Simulation summary

| Compound | Symmetry | System | Functional | Remark | Result |
|---|---|---|---|---|---|
| cesium uranate (100) surface | I4/mmm, tetragonal | 6.5 Å slab | DFT-HSE06 | - | surface energy σ 0.4 J m⁻² |
| Ca₆NiAs₂ | P6̄2m, hexagonal | neutral Ni-on-As antisite, 27-atom supercell, referenced to the pure elements | r2SCAN+rVV10 | - | E_form 3.8 eV |
| Ga₂B₅P₆Sb | R3m, rhombohedral | neutral B monovacancy (site 5 of 5), 42-atom supercell, referenced to the pure elements | DFT-HSE06 | doubtful: it includes the strain energy of another functional's geometry | E_form 1.4 eV |
| CaIrNi | C2/m | neutral Ni-on-Ir antisite, 36-atom cell, from the pure elements | r2SCAN+rVV10 | doubtful: it includes the strain energy of another functional's geometry | E_form 0.7 eV |
| Y₂Cu₆Al | P3̄m1, trigonal | Sc-on-Y substitution, site fraction 1/6 | DFT-PBEsol | - | DOS near EF (about ±0.4 eV) 0.513 states/eV per atom |
| SnGeBi₄Te₈ | - | Sb-on-Bi substitution (site 1 of 2) in a sheet, 25% Sb-doped | DFT-PBEsol | - | theoretical widest band gap in the vicinity of the Fermi level 0.591 eV; theoretical HOMO-LUMO gap 0.591 eV |
| cubic barium calcium tungstate | - | - | DFT-r2SCAN | - | E_form -3.1 eV per atom |
| Ti2Si | P63/mmc | (10-10) surface, 3.8 Å film | HSEsol | - | theoretical band gap 0.0 eV |
| Y₈CSe₃S₄ | R3̄m, rhombohedral | Lu-on-Y substitution (next to 3 S and 3 Se), site fraction 1/16 | HSEsol | - | DOS near EF (about ±0.4 eV) 0.285 states/eV per atom |
| Ru2RhAl3 | P4/mmm | (110) surface, 6.3 Å film | HISS+SOC | - | electron work function 4.9 eV |
| SrLa₂O₄ | Cmcm, orthorhombic | - | HSEsol | - | theoretical widest band gap in the vicinity of the Fermi level 3.956 eV; theoretical HOMO-LUMO gap 3.956 eV |
| Ag2Cu2O3 | Fddd | As substituting for O (next to 4 Cu), 1 in 12 | DFT-PBEsol | - | DOS near EF (about ±0.4 eV) 0.311 states/eV per atom; total magnetization of the cell 0.000 Bohr magnetons; highest spin moment of any atom 0.000 Bohr magnetons |